Calculated properties

## 2H-MoTe2 (P63/mmc), -2% biaxial strain in the (0001) plane
LDA results
theoretical band gap: 0.64 eV
experimental value: unstrained MoTe2 (P63/mmc): band gap = 1.0 eV (indirect, bulk)

## tetragonal CoLa₂O₄ (I4/mmm), alternating spin-up and spin-down (101) planes
PBE results
net magnetic moment: 0.00 μB/atom